Calculations on a surface Ru atom (bonded to H, 6 Al and 4 Ru, and to C and Ga of the adsorbate; 0.2 Å above the adsorbate-free surface's top heavy atom) beside intact adsorbed GaEt3 on bare RuAl(110) (coverage 1.00 per nm²) with r²SCAN+rVV10 (remark: partly dissociated, with a bond stretched by over 18%; at best metastable, as a reacted form is lower) yield a Ru(surface)-Ga(adsorbate) bond distance of 2.67 angstrom.